DFT results

Formula; Space group; Functional; Theoretical band gap [eV]
YGeTe; P4/nmm; HSE06; 0.00